DFT results

crystal & space group & case & method & average displacement of first-nearest-neighbor atoms away from the defect site [Å] & maximum host-atom displacement Δr_max [Å] \\
\hline
C4 Nb2 Ta1 Ti1 & P2/m & Nb_Ti⁰, 32-atom cell & DFT (r2SCAN) & 0.024 & 0.027 \\
Cu2 O3 Sr1 & Cmmm & Vac_O⁰ (6-fold site), 36-atom cell & DFT (r2SCAN) & -0.008 & 0.123 \\
A15 Zr₃Au & - & Vac_Zr⁰, 32-atom cell & DFT (PBEsol) & -0.042 & 0.376 \\
TaMoSe4 & P-6m2 & neutral Mo vacancy, 24-atom cell & PBE+D3(BJ) & -0.020 & 0.031 \\
Ge3 S1 Se1 Te1 & P3m1 & Ge_S⁰, 24-atom cell & DFT (PBEsol) & -0.040 & 0.085 \\
ordered Ge₀.₉₃₇₅Si₀.₀₆₂₅ & Pm & Vac_Ge⁰ (site 1 of 15), 32-atom cell & DFT (PBEsol) & -0.347 & 0.447 \\
Al2 La1 Pb2 & P-3m1 & Al_Pb⁰, 30-atom cell & DFT (PBE) & -0.318 & 0.657 \\
SnSi2CGe2 & P3m1 & neutral Si-on-Ge antisite (3-fold site), under -2% of biaxial strain in the (0001) plane (on the ordered crystal's own axes), 54-atom cell & DFT (PBEsol) & -0.028 & 0.028 \\
GaAlAs2 & Cm & neutral As vacancy (site 6 of 8), 32-atom cell & DFT (PBEsol) & -0.190 & 0.611 \\
ordered KTa₀.₅Nb₀.₅O₃ & P4/mmm & Vac_K⁰, 30-atom cell & DFT (PBEsol) & 0.022 & 0.086 \\
Ag1 F6 Pd1 Rb2 & I4/mmm & Vac_F⁰, 30-atom cell & DFT (PBEsol) & -0.196 & 0.260 \\
ordered Cd₀.₅Hg₀.₅Se & P3m1 & Hg_Cd⁰, 36-atom cell & DFT (PBE) & 0.020 & 0.022 \\
Ge1 Si1 W1 & I4mm & Si_Ge⁰, 27-atom cell & DFT (PBEsol) & -0.024 & 0.031 \\
ZnScGaO4 & R3m & neutral Ga vacancy, 28-atom cell & DFT (PBEsol) & 0.218 & 0.822 \\
ordered Sr₂Mg₀.₅Zn₀.₅N₂ & Cmmm & Vac_Sr⁰ (site 2 of 2), 30-atom cell & DFT (r2SCAN) & 0.213 & 0.242 \\
C5 Nb1 Ta2 Ti2 & Cm & Vac_Ti⁰ (site 2 of 2), 30-atom cell & DFT (PBE) & 0.065 & 0.088 \\
Al4AsP3 & P-43m & neutral Al-on-P antisite, 32-atom cell & DFT (PBEsol) & 0.158 & 0.221 \\
Al10 Ni3 Rh2 & P4/mmm & Ni_Al⁰ (next to 6 Al and 4 Ni), 30-atom cell & DFT (PBEsol) & -0.016 & 0.192 \\
Ba2 O9 Sr1 Ti3 & Pmm2 & Vac_Ti⁰ (site 2 of 2), 30-atom cell & DFT (PBE) & 0.183 & 0.295 \\
S1 Se1 Te1 Zn3 & P3m1 & Vac_Zn⁰ (next to 3 S and 1 Se), 36-atom cell & DFT (PBE) & 0.097 & 0.213 \\
β-silicon nitride & - & Vac_N⁰ (site 2 of 2), 28-atom cell & DFT (PBE) & -0.096 & 0.188 \\
Al2 N1 P1 & R3m & Vac_N⁰, 28-atom cell & DFT (r2SCAN) & 0.082 & 0.481 \\
Ge4Si3C & R3m & neutral Si-on-C antisite, 32-atom cell & DFT (r2SCAN) & 0.264 & 0.282 \\
TlGaSe2 & P-6m2 & neutral Tl-on-Ga antisite, 32-atom cell & PBE+D3(BJ) & 0.190 & 0.366 \\